Simulation summary

* trigonal ZnSbAs (space group P3m1, trigonal), in the HgSbAs lattice: r2SCAN (remark: without LO-TO splitting) ω<sub>max</sub>(Γ) 167 1/cm
* orthorhombic Hg<sub>2</sub>ZnAu<sub>6</sub>Pt<sub>3</sub> (space group Cmm2, orthorhombic), (100) plane strained biaxially by -1%: r2SCAN+SOC DOS within ~0.4 eV of E<sub>F</sub> 0.312 states/eV per atom
* orthorhombic Zr<sub>3</sub>TaC<sub>2</sub>N<sub>2</sub> (space group Cmmm, orthorhombic): AM05 volume 11.8 Å^3/atom
* ZnIn2Te4 (space group P-42m): r2SCAN crystal density 5.565 g/cc, average nearest-neighbor distance ⟨d<sub>NN</sub>⟩ 2.715 Å, lattice parameter along the a axis 6.236 Å, unit-cell edge length c 6.180 Å, average distance from the In site to its 4 nearest neighbors 2.817 Å [measured: ZnIn2Te4 (defect chalcopyrite, I-4): density 5.83 g/cm³]
* monoclinic In<sub>2</sub>Cs<sub>3</sub>I<sub>5</sub> (space group C2/m, monoclinic): N12 volume 51.8 Å^3/atom
* trigonal TiMo<sub>3</sub>C<sub>2</sub>Ge<sub>2</sub> (space group P3m1, trigonal): PET-OMat-S (machine-learned potential) elastic stiffness c44 131.5 GPa, isotropic Poisson ratio (VRH) 0.302, polycrystalline longitudinal sound velocity 6.380 km/s, S-wave velocity of the polycrystalline material 3.396 km/s, Debye temperature (elastic) 476.8 K
* trigonal ZrScN (space group P3m1, trigonal): PBEsol elastic stiffness c13 62.16 GPa, elastic stiffness c33 222.2 GPa, elastic stiffness c44 10.04 GPa, direction-averaged Drude plasma frequency 2.829 eV, ω<sub>p</sub> (basal plane) 3.105 eV, c-axis Drude plasma frequency 2.173 eV
* FrMgI3 (space group P63/mmc): HSE06 calculated band gap 4.14 eV
* rhombohedral CuKF<sub>2</sub> (space group R-3m, rhombohedral): evGW0@r2SCAN calculated min. direct gap 6.172 eV
* cubic WSe<sub>3</sub> (space group Im-3, cubic): r2SCAN crystal density 7.804 g/cc, average nearest-neighbor distance ⟨d<sub>NN</sub>⟩ 2.482 Å, lattice parameter along the a axis 8.947 Å, average distance from the Se site to its 2 nearest neighbors 2.482 Å
* monoclinic Zn<sub>3</sub>Mg<sub>3</sub>S<sub>2</sub>Se<sub>2</sub>Te<sub>2</sub> (space group C2, monoclinic): WC ΔE<sub>f</sub> -0.85 eV/atom
* VMoSe3Te (space group P3m1), on the lattice of TaMoSe3Te: r2SCAN+D3(BJ) average nearest-neighbor distance ⟨d<sub>NN</sub>⟩ 2.559 Å, average distance from the V site to its 6 nearest neighbors 2.519 Å
* tetragonal Pt<sub>2</sub>Ti<sub>2</sub>GeSi (space group P-4m2, tetragonal), (001) plane strained biaxially by -1.2%: r2SCAN energy relative to the unstrained structure 3.475 meV atom⁻¹, average in-plane normal stress (+ tensile, − compressive) -2.595 GPa
* tetragonal AuNi (space group P4/nmm, tetragonal), 6 GPa: r2SCAN DOS within ~0.2 eV of E<sub>F</sub> 0.707 states/eV per atom, Fermi-surface average of v<sub>F</sub> 3.350 10⁵ m/s, spin polarization ratio near the Fermi energy -61.16 %, highest spin magnetic moment among all atomic sites 0.668 Bohr magnetons
* tetragonal VZrTi<sub>2</sub>Ge<sub>2</sub> (space group P-4m2, tetragonal): SG4 volume 16.4 Å^3/atom
* monoclinic PbCaSr<sub>2</sub>Te<sub>4</sub> (space group P2/m, monoclinic), uniaxial [001] strain of +1.5%, laterally clamped: r2SCAN wavenumber of the lowest-lying optical phonon at the Brillouin zone centre (negative if imaginary) 40.98 1/cm, direction-averaged optical dielectric constant 6.972, mean long-wavelength refractive index 2.640